Crystal & Case & Functional & Remark & Defect-induced increase in the s-electron population of the atom's sphere \\
\hline
low-density amorphous InGaZnO4 (4.75 g/cm³) & Zn atom (with a share of the trapped electrons; neighbours O at 1.91 Å; nearest metal Zn at 2.35 Å; 4.54 Å from the defect) at an O vacancy holding one H (charge -1; as H on metal; the missing O was bonded to 1 In, 2 Ga and 1 Zn; nearest metals Ga at 1.9 Å, Ga at 2.2 Å, In at 2.3 Å, Ga at 2.9 Å and Zn at 3.0 Å) & r²SCAN & a learned potential made the glass; metals trap two of the electrons, and in HSE06 such forms are almost never as stable as charge +1 & 0.21 \\
amorphous oxide of Ga and Zn in the atomic ratio 1:5 & Zn atom (with a share of the trapped electrons; neighbours O at 1.95 and 1.99 Å; nearest metal Zn at 2.39 Å; 1.36 Å from the defect) at an O vacancy (charge 0; the missing O was bonded to 4 Zn; nearest metals Zn at 1.4 Å, Zn at 1.9 Å, Zn at 1.9 Å, Ga at 3.3 Å and Zn at 3.5 Å) & r²SCAN & a learned potential made the glass & 0.18 \\
amorphous oxide of In and Zn in the atomic ratio 1:1 & In atom (with a share of the trapped electrons; neighbours O at 2.16, 2.21 and 2.26 Å; nearest metal Zn at 2.74 Å; 2.02 Å from the defect) at an O vacancy (charge 0; the missing O was bonded to 3 In and 1 Zn; nearest metals Zn at 1.8 Å, In at 2.0 Å, In at 2.5 Å, In at 2.7 Å and Zn at 2.8 Å) & r²SCAN & a learned potential made the glass & 0.18 \\
amorphous indium gallium zinc oxide with an atomic ratio of In:Ga:Zn = 1:1:2 & In atom (with a share of the trapped electrons; neighbours O at 2.15, 2.16 and 2.24 Å; nearest metal In at 2.87 Å; 3.95 Å from the defect) at interstitial H (charge -1; as a hydroxyl; nearest metals Zn at 2.5 Å, Zn at 2.6 Å, Ga at 2.9 Å, In at 3.4 Å and Ga at 3.5 Å) & r²SCAN & a learned potential made the glass; metals trap two of the electrons, and in HSE06 such forms are almost never as stable as charge +1 & 0.23 \\
amorphous In-Ga-Zn oxide (In:Ga:Zn = 3:1:1) & In atom (with a share of the trapped electrons; neighbours O at 2.16, 2.19, 2.29 and 2.33 Å; nearest metal In at 2.81 Å; 3.61 Å from the defect) at interstitial H (charge -1; as a hydroxyl; nearest metals In at 2.5 Å, Zn at 2.7 Å, In at 2.7 Å, In at 2.8 Å and In at 3.1 Å) & r²SCAN & a learned potential made the glass; it may ionize in a larger cell; metals trap two of the electrons, and in HSE06 such forms are almost never as stable as charge +1; includes a lasting rearrangement of the glass & 0.14 \\
amorphous indium gallium zinc oxide with an atomic ratio of In:Ga:Zn = 5:1:3 & In atom (with a share of the trapped electrons; neighbours O at 2.16, 2.21, 2.33, 2.34 and 2.46 Å; nearest metal In at 2.84 Å; 3.48 Å from the defect) at interstitial H (charge -1; as a hydroxyl; nearest metals Zn at 2.5 Å, Zn at 2.6 Å, Zn at 2.6 Å, In at 2.9 Å and In at 2.9 Å) & r²SCAN & a learned potential made the glass; metals trap two of the electrons, and in HSE06 such forms are almost never as stable as charge +1; includes a lasting rearrangement of the glass & 0.11 \\
amorphous indium gallium zinc oxide with an atomic ratio of In:Ga:Zn = 10:1:1 & In atom (with a share of the trapped electrons; neighbours O at 2.15, 2.21, 2.24, 2.27 and 2.42 Å; nearest metal In at 3.20 Å; 1.81 Å from the defect) at an O vacancy (charge 0; the missing O was bonded to 3 In; nearest metals In at 1.8 Å, In at 1.8 Å, In at 3.0 Å, In at 3.2 Å and In at 3.5 Å) & r²SCAN & a learned potential made the glass & 0.05 \\
amorphous indium gallium zinc oxide with an atomic ratio of In:Ga:Zn = 2:1:1 & Zn atom (with a share of the trapped electrons; neighbours O at 1.93, 1.95 and 2.13 Å; nearest metal In at 2.64 Å; 1.68 Å from the defect) at an O vacancy (charge 0; the missing O was bonded to 3 In and 1 Zn; nearest metals Zn at 1.7 Å, In at 2.1 Å, In at 2.1 Å, In at 2.6 Å and In at 3.5 Å) & r²SCAN & a learned potential made the glass & 0.05 \\
amorphous In-Ga-Zn oxide (In:Ga:Zn = 1:3:2) & Ga atom (with a share of the trapped electrons; neighbours O at 1.87, 1.89 and 1.94 Å; nearest metal Ga at 2.48 Å; 1.52 Å from the defect) at an O vacancy holding one H (charge -1; as H on metal; the missing O was bonded to 1 In and 2 Ga; nearest metals Ga at 1.5 Å, Ga at 1.7 Å, In at 2.7 Å, Zn at 3.1 Å and In at 3.5 Å) & r²SCAN & a learned potential made the glass; metals trap two of the electrons, and in HSE06 such forms are almost never as stable as charge +1 & 0.09 \\
amorphous indium gallium zinc oxide with an atomic ratio of In:Ga:Zn = 1:3:6 & Zn atom (with a share of the trapped electrons; neighbours O at 1.95, 2.00 and 2.02 Å; nearest metal Zn at 2.62 Å; 1.8 Å from the defect) at an O vacancy (charge 0; the missing O was bonded to 4 Zn; nearest metals Zn at 1.6 Å, Zn at 1.7 Å, Zn at 1.8 Å, Zn at 1.9 Å and Zn at 2.7 Å) & r²SCAN & a learned potential made the glass & 0.05 \\
amorphous oxide of Ga and Zn in the atomic ratio 1:2 & Ga atom (with a share of the trapped electrons; neighbours O at 1.83, 1.90 and 1.91 Å; nearest metal Ga at 2.46 Å; 1.74 Å from the defect) at an O vacancy holding one H (charge -1; as H on metal; the missing O was bonded to 2 Ga and 1 Zn; nearest metals Ga at 1.6 Å, Ga at 1.7 Å, Zn at 2.1 Å, Zn at 2.6 Å and Zn at 3.5 Å) & r²SCAN & a learned potential made the glass; metals trap two of the electrons, and in HSE06 such forms are almost never as stable as charge +1 & 0.07 \\
amorphous indium gallium zinc oxide with an atomic ratio of In:Ga:Zn = 1:2:1 & In atom (with a share of the trapped electrons; neighbours O at 2.15, 2.15 and 2.15 Å; nearest metal Ga at 2.67 Å; 2.5 Å from the defect) at interstitial H (charge -1; as a hydroxyl; nearest metals Ga at 2.4 Å, In at 2.5 Å, Ga at 3.0 Å, In at 3.3 Å and Ga at 3.3 Å) & r²SCAN & a learned potential made the glass; metals trap two of the electrons, and in HSE06 such forms are almost never as stable as charge +1; includes a lasting rearrangement of the glass & 0.15 \\
amorphous indium gallium zinc oxide with an atomic ratio of In:Ga:Zn = 1:1:4 & Zn atom (with a share of the trapped electrons; neighbours O at 1.96 and 1.97 Å; nearest metal Zn at 2.42 Å; 1.66 Å from the defect) at an O vacancy holding one H (charge -1; as H on metal; the missing O was bonded to 4 Zn; nearest metals Zn at 1.5 Å, Zn at 1.7 Å, In at 2.1 Å, Zn at 2.7 Å and Zn at 3.3 Å) & r²SCAN & a learned potential made the glass; it may ionize in a larger cell; metals trap two of the electrons, and in HSE06 such forms are almost never as stable as charge +1 & 0.16 \\
a-Ga2O3 & Ga atom (with a share of the trapped electrons; neighbours O at 1.88, 1.97 and 1.99 Å; nearest metal Ga at 2.67 Å; 1.55 Å from the defect) at an O vacancy (charge 0; the missing O was bonded to 3 Ga; nearest metals Ga at 1.5 Å, Ga at 1.6 Å, Ga at 2.2 Å, Ga at 3.4 Å and Ga at 3.5 Å) & r²SCAN & a learned potential made the glass & 0.14 \\
amorphous oxide of In and Zn in the atomic ratio 1:3 & Zn atom (with a share of the trapped electrons; neighbours O at 1.95, 2.04 and 2.11 Å; nearest metal Zn at 2.48 Å; 1.89 Å from the defect) at an O vacancy holding one H (charge -1; as H on metal; the missing O was bonded to 1 In and 3 Zn; nearest metals Zn at 1.9 Å, Zn at 2.0 Å, Zn at 2.1 Å, In at 2.1 Å and Zn at 3.0 Å) & r²SCAN & a learned potential made the glass; it may ionize in a larger cell; metals trap two of the electrons, and in HSE06 such forms are almost never as stable as charge +1 & 0.06 \\
amorphous oxide of In and Zn in the atomic ratio 1:2 & In atom (with a share of the trapped electrons; neighbours O at 2.14, 2.16, 2.21 and 2.21 Å; H at 2.37 Å; nearest metal In at 3.00 Å; 2.37 Å from the defect) at an O vacancy holding one H (charge -1; as H on metal; the missing O was bonded to 2 In and 2 Zn; nearest metals Zn at 1.9 Å, Zn at 2.0 Å, In at 2.2 Å, In at 2.4 Å and Zn at 3.3 Å) & r²SCAN & a learned potential made the glass; it may ionize in a larger cell; metals trap two of the electrons, and in HSE06 such forms are almost never as stable as charge +1 & 0.06 \\
amorphous In-Ga oxide (In:Ga = 1:2) & In atom (with a share of the trapped electrons; neighbours O at 2.02, 2.08 and 2.51 Å; nearest metal In at 2.72 Å; 2.62 Å from the defect) at an O vacancy holding one H (charge -1; as H on metal; the missing O was bonded to 2 In and 2 Ga; nearest metals Ga at 1.9 Å, Ga at 2.4 Å, In at 2.5 Å, In at 2.6 Å and In at 2.7 Å) & r²SCAN & a learned potential made the glass; metals trap two of the electrons, and in HSE06 such forms are almost never as stable as charge +1 & 0.15 \\
amorphous Ga-Zn oxide (Ga:Zn = 5:1) & Ga atom (with a share of the trapped electrons; neighbours O at 1.97, 1.98, 1.99 and 2.05 Å; nearest metal Ga at 2.64 Å; 1.64 Å from the defect) at an O vacancy (charge 0; the missing O was bonded to 3 Ga; nearest metals Ga at 1.6 Å, Ga at 1.6 Å, Ga at 2.3 Å, Ga at 3.3 Å and Ga at 3.7 Å) & r²SCAN & a learned potential made the glass & 0.07 \\
amorphous oxide of Ga and Zn in the atomic ratio 2:1 & Ga atom (with a share of the trapped electrons; neighbours O at 1.91, 2.02 and 2.04 Å; nearest metal Zn at 2.63 Å; 1.41 Å from the defect) at an O vacancy holding one H (charge -1; as H on metal; the missing O was bonded to 2 Ga and 1 Zn; nearest metals Ga at 1.4 Å, Zn at 1.5 Å, Ga at 2.1 Å, Zn at 3.1 Å and Ga at 3.3 Å) & r²SCAN & a learned potential made the glass; metals trap two of the electrons, and in HSE06 such forms are almost never as stable as charge +1 & 0.14 \\
amorphous oxide of In and Ga in the atomic ratio 1:1 & Ga atom (with a share of the trapped electrons; neighbours O at 1.92, 1.99, 2.06 and 2.16 Å; nearest metal Ga at 2.56 Å; 1.7 Å from the defect) at an O vacancy (charge 0; the missing O was bonded to 1 In and 2 Ga; nearest metals Ga at 1.7 Å, Ga at 1.7 Å, In at 2.5 Å, In at 2.9 Å and Ga at 3.2 Å) & r²SCAN & a learned potential made the glass & 0.09 \\
amorphous In-Ga-Zn oxide (In:Ga:Zn = 5:1:6) & Ga atom (with a share of the trapped electrons; neighbours O at 1.82, 1.91, 2.02 and 2.03 Å; nearest metal In at 2.85 Å; 1.67 Å from the defect) at an O vacancy (charge 0; the missing O was bonded to 1 In, 1 Ga and 2 Zn; nearest metals Ga at 1.7 Å, In at 1.8 Å, Zn at 1.9 Å, Zn at 2.8 Å and Zn at 2.9 Å) & r²SCAN & a learned potential made the glass & 0.04 \\
amorphous In-Ga-Zn oxide (In:Ga:Zn = 3:1:2) & In atom (with a share of the trapped electrons; neighbours O at 2.14, 2.18 and 2.28 Å; nearest metal Zn at 2.88 Å; 1.65 Å from the defect) at an O vacancy (charge 0; the missing O was bonded to 1 In and 3 Zn; nearest metals In at 1.7 Å, Zn at 2.0 Å, Zn at 2.3 Å, Zn at 2.5 Å and Zn at 3.4 Å) & r²SCAN & a learned potential made the glass; it may ionize in a larger cell & 0.19 \\
amorphous indium gallium zinc oxide with an atomic ratio of In:Ga:Zn = 4:1:1 & In atom (with a share of the trapped electrons; neighbours O at 2.22, 2.26, 2.30, 2.34 and 2.35 Å; nearest metal Zn at 2.60 Å; 2.82 Å from the defect) at interstitial H (charge -1; as a hydroxyl; nearest metals Zn at 2.5 Å, In at 2.8 Å, In at 2.8 Å, Ga at 3.0 Å and Ga at 3.1 Å) & r²SCAN & a learned potential made the glass; it may ionize in a larger cell; metals trap two of the electrons, and in HSE06 such forms are almost never as stable as charge +1 & 0.09 \\
amorphous indium gallium zinc oxide with an atomic ratio of In:Ga:Zn = 2:1:2 & In atom (with a share of the trapped electrons; neighbours O at 2.18, 2.21, 2.21, 2.34 and 2.36 Å; nearest metal In at 2.90 Å; 2.64 Å from the defect) at interstitial H (charge -1; as a hydroxyl; nearest metals In at 2.6 Å, In at 2.6 Å, Zn at 2.7 Å, Zn at 2.8 Å and Zn at 3.0 Å) & r²SCAN & a learned potential made the glass; it may ionize in a larger cell; metals trap two of the electrons, and in HSE06 such forms are almost never as stable as charge +1; includes a lasting rearrangement of the glass & 0.08 \\